Simulation summary

| compound | symmetry | functional | lowest zone-center optical mode frequency found in either magnetic configuration [cm⁻¹] | zone-center phonon frequency shift due to spin-phonon coupling [cm⁻¹] |
|---|---|---|---|---|
| monoclinic BaNiF5 | C2/m | r2SCAN+U | 97 | 17 |